orthorhombic Fe-Co-Pd-Au compound FeCoPdAu in Pmmm, orthorhombic was studied in DFT-PBEsol, where its average volume per atom equals 14 Å^3/atom.

Within DFT-r2SCAN, rhombohedral F6 P1 Rb1 in R-3, rhombohedral is found to have a heat of formation of -3.0 eV/atom.

Within GW (G0W0@PBE), cubic perovskite CsCaF3 is found to have a calculated energy band gap of 10.5 eV.

CuAu-ordered Ga0.5Al0.5N (uniaxial [001] strain of -1.5%) was studied in PET-MAD-S 1.6+D3(BJ) (machine-learned potential), where its average volume per atom equals 11 Å^3/atom.

Within r²SCAN+D3(BJ), trigonal ordered In0.5Al0.5Sb in P3m1, trigonal is found to have a shear modulus (VRH average) of 26.79 GPa, an aggregate Young's modulus Y (VRH) of 68.48 GPa, a C11 of 90.95 GPa, a C12 of 36.39 GPa and a C13 of 25.45 GPa.

monoclinic Ge2 Sn1 Te3 in Cm, monoclinic was studied in DFT-r2SCAN, where its heat of formation equals -0.1 eV/atom.

Within SCAN, rhombohedral Fe2 La1 O6 Sb1 in R32, rhombohedral is found to have a net magnetic moment μ of 0.9 μB per atom.

rhombohedral ordered Hf0.5Ti0.5Se2 in R-3m, rhombohedral (under 6 GPa) was studied in DFT-r2SCAN, where its DOS within ~0.2 eV of EF equals 0.478 states/eV per atom.

tetragonal strontium calcium titanium oxide SrCaTi2O6 in I-42m, tetragonal ((001) in-plane biaxial strain of -4.5%) was studied in DFT-HSE06, where its calculated Eg (direct) equals 3.902 eV.

Within SevenNet-0 (machine-learned potential), rhombohedral indium gallium aluminum oxide In2GaAlO6 in R3, rhombohedral is found to have a shear modulus (VRH average) of 69.15 GPa, an aggregate Young's modulus Y (VRH) of 183.1 GPa, a C11 of 293.9 GPa, a C12 of 142.0 GPa, a C13 of 109.5 GPa and a C33 of 258.9 GPa.

Within GW (G0W0@PBEsol), wurtzite LiF in P63mc, hexagonal is found to have a calculated energy band gap of 12.0 eV. When LiF (NaCl structure, Fm-3m) is measured, the band gap is 13.6 eV.

PtSn4-type IrSn4 ((001) in-plane biaxial strain of -0.75%) was studied in revPBE (remark: doubtful), where its DOS within ~0.2 eV of EF equals 0.415 states/eV per atom.